According to PBEsol on HSE06 bands + SOC, holes in Ga7AlAs8 [F-43m] has a highest phonon energy of 45 meV.

At the DFT-r2SCAN level, Ba3Sc2O6 [I4/mmm] shows a vibrational free energy (50 K) of 49 meV/atom, a vibrational free energy (100 K) of 47 meV/atom, a vibrational free energy (200 K) of 33 meV/atom, a vibrational free energy (298 K) of 11 meV/atom, a vibrational free energy (600 K) of -97 meV/atom and a vibrational free energy (1000 K) of -298 meV/atom.

At the DFT-r2SCAN level, Sr3Ti2O5F4 [I4/mmm] shows a volume of 12.5 Å³/atom.

At the r2SCAN+U level, Li5CrCl8 [Cmmm] shows a vibrational free energy (50 K) of 37 meV/atom, a vibrational free energy (100 K) of 35 meV/atom, a vibrational free energy (200 K) of 19 meV/atom, a vibrational free energy (298 K) of -6 meV/atom, a vibrational free energy (600 K) of -126 meV/atom and a vibrational free energy (1000 K) of -344 meV/atom.

According to r2SCAN + SOC, Bi3O5 [P-1] (remark: The undoped crystal's own electrons and holes change the coefficient by 10 μV/K or more up to 10¹⁸ per cm³ at 900 K, and the second set's often at heavier doping and lower temperature too. Those values hang on the gap, and on giving electrons and holes the same relaxation time. r2SCAN usually makes a gap too narrow. HSE06 gives these bands a gap of 2.10 eV) has a undoped carriers of each sign (900 K) of 8.1e+16 per cm³.

At the r2SCAN+U and HSE06 level, FeSb3(PO4)6 [R3] (remark: signs depend on the cell's orientation) shows a piezoelectric strain coefficient (d11) of 0.2 pC/N, a piezoelectric strain coefficient (d14) of 1.0 pC/N, a piezoelectric strain coefficient (d15) of -0.9 pC/N, a piezoelectric strain coefficient (d22) of -0.1 pC/N, a piezoelectric strain coefficient (d31) of 0.1 pC/N and a piezoelectric strain coefficient (d33) of -0.7 pC/N.

At the DFT-r2SCAN level, KMgP [P4/nmm] shows a volume of 24.9 Å³/atom.

According to DFT-r2SCAN, YBi2ScO6 [R3] has a theoretical non-polar reference's band gap of 3.14 eV.